Ba1 Ge2 O6 V1 (space group C2/c)
functional: r2SCAN+U
theoretical density: 5.26 g cm⁻³
signed distance to the hull of all other phases (positive above): 63 meV atom⁻¹

Co1 Pd2 Sc1 (space group P4/mmm)
functional: PBEsol
ΔHf: -0.54 eV per atom